Within r2SCAN+rVV10, the band of the scissor of CH2 bonded to two C (mixed with the antisymmetric deformation of CH3 bonded to C; one mode per cell) at the reacting site after the step O-H* + Si(nPr)Cl3 → O-Si(nPr)Cl2* + HCl on α-cristobalite SiO2(101) with a single-silanol density of 4.9 nm⁻² (cell area 1.6 nm²) (remark: not checked against measurements; the product may have lower forms) is found to have an infrared intensity per cell for polarization perpendicular to the surface of 0.0 km/mol.
Within DFT (PBEsol), the band of the As-H stretch of AsH2 bonded to Ge (the higher in wavenumber of 2 such; one mode per cell) at the reacting site after the step AsH3(g) → AsH2* + H* (at neighbouring atoms of two dimers in one row (bare Ge and bare Ge)) on clean (2 × 1) Si(001) surface (cell area 2.4 nm²) (remark: not checked against measurements; the product may have lower forms; rough, from few k-points) is found to have an infrared band strength per cell, summed over the two in-plane axes of 35 km/mol.